DFT results

gas-phase reaction Si(CH3)2(N(CH3)2)2 + Si(OH)(OSiH3)3 → Si(OH)(CH3)2(N(CH3)2) + Si(OSiH3)3(N(CH3)2), second reactant: a molecular model of a lone silanol; surface modeled: silica
functional: PBE0-D3(BJ)//ωB97X-D3(BJ)
remark: not checked against measurements
reaction enthalpy at 298 K: -5.0 kJ/mol

gas-phase protolytic ligand exchange between NbF5 and CH3CH(CH3)OH forming Nb(CH3CH(CH3)O)F4 and HF
functional: PBE0-D3(BJ)//ωB97X-D3(BJ)
remark: the same calculation in ωB97M-V missed its lab check on transition metals' reaction enthalpies
reaction enthalpy at 298 K: -5.3 kJ/mol

protonolysis reaction WO2Cl2(g) + HI(g) → WO2ClI(g) + HCl(g)
functional: PBE0-D3(BJ)//ωB97X-D3(BJ)
remark: the same calculation in ωB97M-V missed its lab check on transition metals' reaction enthalpies
reaction enthalpy at 298 K: 1.9 kJ/mol

gas-phase reaction HfCl3(OEt) → HfCl3(OH) + C2H4
functional: CCSD(T)//PBE0-D3(BJ)
remark: not checked against measurements
reaction enthalpy at 298 K: 68.4 kJ/mol

gas-phase reaction Sb(OEt)3 + H2O → Sb(OH)(OEt)2 + EtOH
functional: r2SCAN-D4//PBE0-D3(BJ)
remark: not checked against measurements
reaction enthalpy at 298 K: 0.6 kJ/mol

gas-phase reaction SiCl(CH3)3 + Si(OOH)(OSiH3)3 → Si(CH3)3(OOSi(OSiH3)3) + HCl, second reactant: a molecular model of a hydroperoxide; surface modeled: silica
functional: PW6B95-D3(BJ)//ωB97X-D3(BJ)
remark: not checked against measurements
reaction enthalpy at 298 K: -5.7 kJ/mol

gas-phase reaction CH3NHCN → CH3 + NHCN
functional: optB88-vdW//PBE0-D3(BJ)
reaction enthalpy at 298 K: 295.0 kJ/mol

gas-phase oxidative addition of SiH4 to Ir(acac)(CO)2 to give IrH(SiH3)(acac)(CO)2, acac: acetylacetonate
functional: PW6B95-D3(BJ)//ωB97X-D3(BJ)
remark: the same calculation in ωB97M-V missed its lab check on transition metals' reaction enthalpies
reaction enthalpy at 298 K: -16.8 kJ/mol

gas-phase reaction CH2CCHC(CH2)OH → CH2C(OH)CHCCH + H
functional: rev-vdW-DF2//PBE0-D3(BJ)
remark: not checked against measurements
reaction enthalpy at 298 K: 348.1 kJ/mol

gas-phase formation of SnCl3I and AlClI2 from SnCl4 and AlI3 via ligand exchange
functional: CCSD(T)//ωB97X-D3(BJ)
remark: not checked against measurements
reaction enthalpy at 298 K: -32.7 kJ/mol

gas-phase abstraction Rh(C2H4)2(acac) + H → Rh(CH3C(O)CHC(CH2)O)(C2H4)2 + H2, acac: acetylacetonate
functional: PBE0-D3(BJ)//ωB97X-D3(BJ)
remark: the same calculation in ωB97M-V missed its lab check on transition metals' reaction enthalpies
reaction enthalpy at 298 K: -35.7 kJ/mol

the gas-phase reaction CH3N(CH3)CH2CH2NCH2 → CH3N(CH3)CHCH2 + CH2NH
functional: PBE0-D3(BJ)
remark: not checked against measurements
reaction enthalpy at 298 K: 61.3 kJ/mol
reaction entropy at 298 K and 1 bar: 175 J/(mol K)

gas-phase reaction Al(CH3CH(CH2)CH3)2(hfac) → Al(CH3CH(CH2)CH3)(hfac)(CH3) + CH3CHCH2, hfac: hexafluoroacetylacetonate
functional: ωB97M(2)//PBE0-D3(BJ)
remark: not checked against measurements
reaction enthalpy at 298 K: 81.0 kJ/mol

the gas-phase reaction CH3CH(CH3)NCHCHNH → CH3CHCH2 + NHCHCHNH
functional: ωB97M(2)//PBE0-D3(BJ)
remark: not checked against measurements
reaction enthalpy at 298 K: 97.4 kJ/mol

gas-phase reaction CHCCHCCF2 → CHCCCCF2 + H
functional: rev-vdW-DF2//PBE0-D3(BJ)
reaction enthalpy at 298 K: 320.2 kJ/mol

gas-phase oxidative-addition pathway from W(CO)5 + HCl to WHCl(CO)5
functional: PBE0-D3(BJ)//ωB97X-D3(BJ)
remark: the same calculation in ωB97M-V missed its lab check on transition metals' reaction enthalpies
reaction enthalpy at 298 K: -94.0 kJ/mol

gas-phase reaction MoCp(allyl)(CO)2 + H2 → MoCpH(CO)2 + propene
functional: ωB97M-V//PBE0-D3(BJ)
remark: not checked against measurements; a ground state's spin is unsure
reaction enthalpy at 298 K: 129.3 kJ/mol
Gibbs energy of reaction at 298 K and 1 bar: 105 kJ/mol
Gibbs energy of reaction at 500 K and 1 bar: 90 kJ/mol
Gibbs energy of reaction at 700 K and 1 bar: 75 kJ/mol

the gas-phase silylation Ni(CH2CHCH2)Cp + SiH4 → Ni(CH2CHCH2)(SiH3) + CpH
functional: ωB97M-V//ωB97X-D3(BJ)
remark: not checked against measurements
reaction enthalpy at 298 K: 164.2 kJ/mol
Gibbs energy of reaction at 100 °C and 1 bar: 145.3 kJ/mol
Gibbs energy of reaction at 200 °C and 1 bar: 140.0 kJ/mol
Gibbs energy of reaction at 300 °C and 1 bar: 134.8 kJ/mol
Gibbs energy of reaction at 400 °C and 1 bar: 129.5 kJ/mol

the gas-phase reaction Al(OiPr)3 → Al(OH)(OiPr)2 + propene
functional: CCSD(T)//PBE0-D3(BJ)
remark: not checked against measurements
reaction enthalpy at 298 K: 53.8 kJ/mol

gas-phase reaction Si(CH3)3(N(CH3)2) + Si(OH)3(Si(OH)3) → Si(CH3)3(Si(OH)3) + Si(OH)3(N(CH3)2), second reactant: a molecular model of an oxygen vacancy, which is an Si-Si bond; surface modeled: silica
functional: CCSD(T)//ωB97X-D3(BJ)
remark: not checked against measurements
reaction enthalpy at 298 K: -18.5 kJ/mol

the gas-phase reaction HMe-amd → CH3NC(CH3)NH + CH3, HMe-amd: N,N'-dimethylacetamidine
functional: ωB97M(2)//PBE0-D3(BJ)
remark: not checked against measurements
reaction enthalpy at 298 K: 336.1 kJ/mol

homogeneous gas-phase ligand-transfer reaction AlH(CH3)2 + SiH3N(CH3)2 → AlH(N(CH3)2)(CH3) + SiH3CH3
functional: r2SCAN-D4//ωB97X-D3(BJ)
remark: not checked against measurements
reaction enthalpy at 298 K: -54.0 kJ/mol

gas-phase reaction Al(C2H5)2I → AlH(C2H5)I + C2H4
functional: ωB97M(2)//PBE0-D3(BJ)
remark: the same calculation in ωB97M-V missed its lab check
reaction enthalpy at 298 K: 126.3 kJ/mol

gas-phase ligand exchange Nb((CH3)3CN)(N(CH3)2)3 + BH3 → NbH((CH3)3CN)(N(CH3)2)2 + BH2N(CH3)2
functional: PW6B95-D3(BJ)//ωB97X-D3(BJ)
remark: not checked against measurements
reaction enthalpy at 298 K: -82.1 kJ/mol